Computed values

Task: estimate the DD-r2SCAN + one-dimensional multiphonon theory with HSE06 coupling result for Be on Ga's site next to Mg on Ga's site in wurtzite GaN in P63mc (net spin 1 μB at charge -1 and 0 μB at charge -2) (remark: the pair isn't bound at some charges; from an extrapolated curve; near or past the s-wave limit, so it only shows fast capture; such values missed their lab check badly, and real capture can be far faster).
Answer: direct multiphonon capture cross-section at 300 K (hole capture at charge -2) 3.6e-14 cm²

Q: What does harmonic transition-state theory on rev-vdW-DF2 give for the reaction NH3* → NH2* + H* on Al/Co-terminated CoAl(110) precovered with 6.6 AlCl per nm² (0.91 nm² cell) (remark: this method missed its lab check on clean surfaces' barriers; any barrier to entering the layer is left out)?
A: The log10 of the reaction probability per collision from the gas (300 °C, if the layer doesn't block it) is -4.6.

Q: What does DD-r2SCAN give for C on O's site next to S on O's site in monoclinic HfO2 in P21/c (in its lowest form at each charge) (remark: not checked against measurements)?
A: The relaxation volume (charge 0) is 6.2 Å³, the slope of the formation energy with tensile biaxial strain in the (001) plane (charge 0) is -231 meV/% and the slope of the formation energy with tensile strain under uniaxial stress along [100] (charge 0) is -18 meV/%.

Task: estimate the G0W0@ωB97X-D3(BJ)//ωB97X-D3(BJ) result for gaseous Ti(CF3)Cl3 (name: trichloro(trifluoromethyl)titanium) (remark: not checked against measurements).
Answer: binding energy of occupied level 7 (counted from the highest, with levels of like energy grouped) 14.3 eV, binding energy of occupied level 8 (counted from the highest, with levels of like energy grouped) 15.3 eV, binding energy of occupied level 9 (counted from the highest, with levels of like energy grouped) 15.9 eV, binding energy of occupied level 10 (counted from the highest, with levels of like energy grouped) 16.9 eV, binding energy of occupied level 11 (counted from the highest, with levels of like energy grouped) 19.2 eV and binding energy of occupied level 12 (counted from the highest, with levels of like energy grouped) 20.1 eV

Q: What does HSE06 give for Sc on Zn's site in ZnTe in F-43m?
A: The distance from the Sc atom to its nearest neighbour, Te (charge 0) is 2.78 Å and the displacement of the Sc atom from the lattice site (charge 0) is 0.02 Å.

Q: What does HSE06-D3//r2SCAN+rVV10 give for dicobalt hexacarbonyl tert-butylacetylene adsorbed on fluorinated bixbyite In2O3(111), with 3.4 bridging F per nm² (coverage 0.56 per nm², intact) (remark: not checked against measurements)?
A: The adsorption energy (negative if bound) is -1.22 eV.

Task: estimate the r2SCAN+rVV10//rev-vdW-DF2 result for chlorine transfer to the surface (Si2Cl6* → SiCl2SiCl3* + Cl*) on Si-terminated C54-TiSi2(111) with an initial F adatom density of 13.2 nm⁻² (1.36 nm² cell) (remark: the same calculation in rev-vdW-DF2 missed its lab check on clean surfaces' barriers; the surface itself rearranges; the layer rearranges into a lower form than its reference; the layer has a lower arrangement that the search missed; counts from the reactant's rearranged layer; the top may be too high, as its layer is in a higher form than the reactant's; the search may have missed a lower arrangement of the layer; may include a further rebuilding of the surface; the layer is metastable; the barrier may be too low, as DFT didn't follow the whole path).
Answer: activation barrier from the adsorbed reactant 1.29 eV

Task: estimate the HSE06 result for interstitial H in amorphous In-Si oxide (In:Si = 5:1) (155-atom sample no. 4, Fermi level at the conduction band minimum, against ½H2) (remark: a learned potential made the glass; the activation energy is too high, to judge by measurements on In-Ga-Zn oxides).
Answer: lowest formation energy plus long-range migration barrier (charge +1) 0.08 eV

Q: What does PBEsol give for polar Pca2₁ HfO2 with cation-site fractions of 6.25% Y and 6.25% Ta ((001) film at 0% biaxial strain, one quasi-random Hf28Y2Ta2O64 cell, uniform polarization reversal with the polar and spacer layers swapping roles) (remark: the same calculation in r2SCAN+rVV10 missed its lab check; real films switch at far lower fields)?
A: The intrinsic coercive field from the path's steepest slope (forward) is 15.2 MV/cm and the intrinsic coercive field from the path's steepest slope (backward) is 14.9 MV/cm.

Q: What does HSE06 (relaxed in HSE06) give for Cl on O's site in amorphous Ga-Zn oxide (Ga:Zn = 5:1) (at an O site originally bonded to Ga at 1.85 Å, Ga at 1.85 Å, Ga at 1.89 Å) (remark: a learned potential made the glass; not checked against measurements; one site in one model; a lower form of another sort isn't counted)?
A: The reaction energy of filling the O vacancy (negative if favourable) (from ½Cl2, charge 0 when empty and +1 when filled, Fermi level at the conduction band minimum) is 0.07 eV and the reaction energy of filling the O vacancy (negative if favourable) (from ½Cl2, charge +2 when empty and +1 when filled, Fermi level at the conduction band minimum) is -0.31 eV.

Q: What does r²SCAN give for Al-site Sn at the [1-10] symmetric tilt Σ3 (112) grain boundary in CsCl-type IrAl (one solute atom per 0.88 nm²) (remark: not checked against measurements)?
A: The Rice-Wang change in the work of separation per solute atom (negative if embrittling) (solute at its most stable site on either fracture surface) is -2.28 eV, the change in the work of separation per area (solute at its most stable site on either fracture surface) is -0.42 J/m² and the free-surface segregation energy from a substitutional site in bulk IrAl (negative if bound) (solute at its most stable site on either fracture surface) is -3.29 eV.

Q: What does r2SCAN ΔSCF on r2SCAN+rVV10 geometries give for a C atom (bonded to 2 F and C, and to Al of the surface; one of 2 alike) of intact adsorbed hexafluorobutadiene on bare Al(111) (coverage 0.91 per nm²) (remark: its lab check passed, but had no case like this; at best metastable, as a reacted form is lower)?
A: The core-level C 1s binding energy (from the Fermi level, calibrated to one measured line) is 287.70 eV.

Q: What does B3LYP-D4/C-PCM give for the first intermediate along the Si–N bond-breaking pathway for Si(NHSiH3)3-NH2 (SiN_x cluster model) + NH3 in water (3 further explicit waters, etchant at 1 mol/L, associative path; at this point: adduct)?
A: The Si-N distance (bond to the leaving group) is 1.784 Å, the Si-O distance (new bond) is 1.880 Å and the angle between the new bond and the bond to the leaving group is 89 degrees.

Task: estimate the PBEsol result for Pd_6/α-cristobalite SiO2(101), F coverage 4.9 per nm² (lowest form found, unreacted with the surface) (remark: the same calculation in r2SCAN+rVV10 missed its lab check; an atom lies within the surface).
Answer: binding energy per atom against isolated adatoms (positive if bound) 1.42 eV and energy to detach one atom as an isolated adatom 2.14 eV

Q: What does PBEsol on HSE06 geometries give for zinc incorporated on the gallium sublattice complexed with fluorine incorporated on the oxygen sublattice in beta-gallia (charge +1, spin 1/2, on the Ga site with 4 O at a mean 1.84 Å and the O site with 3 Ga at a mean 1.91 Å, about C1 symmetry, nucleus: F with 1 Zn at 2.02 Å and 2 Ga at 2.07 to 2.10 Å, part of the defect, 3.1 Å from the atom with the most spin) (remark: in a test radical the isotropic part was over 25% off the all-electron value)?
A: The isotropic ¹⁹F hyperfine coupling a is -4.03 MHz and the axial ¹⁹F hyperfine coupling b (A∥ = a + 2b) is 3.52 MHz.

Q: What does r²SCAN give for Zn2SnO4 (P4122) with In on 3.12% of the Zn sites (7.7×10²⁰ cm⁻³) (periodic array of neutral dopants, site beside 6 O, at the undoped r2SCAN lattice, site symmetry 2, no spin-orbit coupling) (remark: not checked against measurements; another form is close in energy, and other methods may prefer it)?
A: The Fermi level above the conduction band edge is 0.966 eV.